## melt-quenched amorphous InGaZnO4 (quench rate 270 K/ps), O atom (bonded to 1 Ga and 2 Zn; 3.97 Å from the defect) at an O vacancy (charge 0; the missing O was bonded to 1 In, 1 Ga and 2 Zn; nearest metals Zn at 1.8 Å, Ga at 1.9 Å, In at 2.0 Å, Zn at 2.5 Å and Zn at 3.7 Å)
DFT (r2SCAN) results
remark: such values missed their lab check; a learned potential made the glass
quadrupole coupling C_Q of ¹⁷O: 4.84 MHz
field-gradient asymmetry η: 0.61

## amorphous multicomponent oxide with In, Ga and Zn cations in a mole ratio of 1:1:2, O atom (bonded to 2 In and 2 Zn at 1.97 to 2.22 Å), defect-free quenched configuration #3
DFT (r2SCAN) results
remark: such values missed their lab check; a learned potential made the glass
quadrupole coupling C_Q of ¹⁷O: 2.06 MHz
field-gradient asymmetry η: 0.42